Computed values

We ran DFT-LDA on hexagonal Zr3PtNiAgAl3 [No. 190] (remark: doubtful: it includes the strain energy of another functional's geometry) and found that its total energy with respect to the P-6-ordered phase is 5.886 meV per atom.
When hexagonal Zr6IrBiSb (zirconium iridium bismuth antimonide) [No. 190] is calculated with OFR2 (remark: doubtful: it includes the strain energy of another functional's geometry), the total energy with respect to the P-6-ordered phase is 3.396 meV per atom.
We ran DFT-LDA on Y3IrCuNiAl3 [P-62m] (remark: doubtful: it includes the strain energy of another functional's geometry) and found that its total energy with respect to the P-6-ordered phase is -0.221 meV per atom.
We ran hybrid DFT (HSE06) on Zr3IrCoNiAl3 [P-62m] (remark: doubtful: it includes the strain energy of another functional's geometry) and found that its total energy with respect to the P-6-ordered phase is 1.797 meV per atom.